Computed values

Compound  Space group  Case  Functional  Remark  Result
ZrZn2Ge  I4/mmm  -  PET-OMAD-S (machine-learned potential)  -  V/N 16.7 Å^3/atom
Si5GeSn4  I-4m2  at 2 GPa  r²SCAN  without LO-TO splitting  highest-frequency Γ mode without LO–TO splitting 378 1/cm